compound	symmetry	case	theory	result
cubic zirconium oxysulfide (ZrOS)	P213	-	DFT-PBE	computed smallest valence-to-conduction band gap at the same k-point 3.082 eV
cubic tellurium (Te)	Pm-3m	initial space group: Pmma	rev-vdW-DF2	density of states N(E) averaged over approximately EF ± 0.4 eV 0.604 states/eV per atom; ΔE relative to Pm-3m -0.31 meV/atom
PtS2	P-3m1	-	DFT (LDA)	bulk modulus B 87 GPa
Nb2CAl	R-3m	-	DFT (r2SCAN)	density of states N(E) averaged over approximately EF ± 0.2 eV 0.561 states/eV per atom; mean magnitude of the group velocity on the Fermi surface 4.221 10⁵ m/s